CuLa3PbS7 (P63, #173) | DFT-r2SCAN | cell volume per atom 24 Å^3/atom
AsNdSc (I4/mmm, #139) | DFT-PBEsol | cell volume per atom 23 Å^3/atom
VWS3Se (P3m1), at 6 GPa | rVV10 | cell volume per atom 17 Å^3/atom
ordered BaSn0.25Ge0.75O3 (P1, #1) | DFT-HSE06 | cell volume per atom 17 Å^3/atom